Crystal	Symmetry	System	Method	Remark	Theoretical electronic band gap [eV]
LaAgN	P4/nmm	-	DFT-r2SCAN	-	0.0
K2CdGeSe4	I-4	-	GW (G0W0@r²SCAN)	-	3.1
NaGaTe2	P-4m2	+1% biaxial strain in the (001) plane	DFT-HSE06	-	1.1
TiNi4Au	F-43m	-	DFT-HSE06	-	0.0
ZrSnPtSe₃Te₃	Cm	+1.6% (100) biaxial strain	r²SCAN+D3(BJ)	-	0.0
NbAu	P4/mmm	+2% (001) biaxial strain, out-of-plane dimension fixed	DFT-HSE06	-	0.0
ilmenite nickel titanium trioxide	-	at a pressure of 12 GPa	r²SCANh	-	3.3
Cr₄AuGeC₂	P6̄m2	-	DFT-PBEsol	-	0.0
CeAg₃As₂	P3̄m1	using the CeAg₃Sb₂ cell parameters	DFT-HSE06	doubtful	0.3
CsNbI5Cl	P1	on the lattice of RbNbI5Cl	evGW0@r²SCAN	-	1.9
CdPt4PdSb	P4/mmm	-	DFT-HSE06	-	0.0
Pb₅CdSe₃Te₃	P3m1	-3% (112̄0) biaxial strain	DFT-HSE06	-	0.8
Rb₂Cu₆SnGe	R3m	-	DFT-PBEsol	-	0.0
FeCo3Ni3	R3m	-	MS-B86bl	-	0.0
LaYO3	R-3	+0.75% biaxial strain in the (11-20) plane	DD-PBE0	-	6.2
Sn2H2Cl4	P21/c	+2% biaxial strain in the (001) plane, other dimensions held	DFT (LDA)	-	3.1